Calculated properties

[HSE06 hybrid DFT] orthorhombic dimagnesium silicate (Mg2SiO4) in #36, palladium incorporated on the magnesium sublattice (Pd_Mg) (4-fold site), 1-in-12 replacement: calculated largest energy gap near the Fermi level = 3.729 eV, calculated energy separation between the highest filled and lowest empty states = 3.729 eV [expt.: undoped Mg2SiO4 (forsterite, Pnma): band gap 8.4 eV (single crystal)]
[HSE06 hybrid DFT] Sc3GaAl2N6 in P3m1, C substituting for N (site 6 of 6), 1 in 18 (remark: doubtful): calculated largest energy gap near the Fermi level = 2.154 eV
[r2SCAN meta-GGA] trigonal AcHgO6I in #149, neutral iodine self-interstitial (I_i), supercell of 27 atoms: calculated largest energy gap near the Fermi level = 0.692 eV, calculated energy separation between the highest filled and lowest empty states = 0.557 eV
[HSE06 hybrid DFT] tetragonal MgTl2SnTe4 in #121, gallium incorporated on the tin sublattice (Ga_Sn), 1-in-4 replacement: calculated largest energy gap near the Fermi level = 0.853 eV, calculated energy separation between the highest filled and lowest empty states = 0.000 eV